First-principles data

According to vdW-DF, Cd2HgSe3 (No. 44) (remark: doubtful: the gap is so narrow that the bands may be crossed or inverted) has a calculated band gap of 0.0 eV.

At the LAK level, yavapaiite-type SrGeP2O8 (No. 12) shows a calculated band gap of 5.4 eV.

At the HSE level, TiSiO4 (No. 4) (fixed SiGeO4 cell) shows a calculated band gap of 5.5 eV.

According to DD-r2SCANH, Ga4TaNb3O16 (No. 5) has a calculated band gap of 5.4 eV.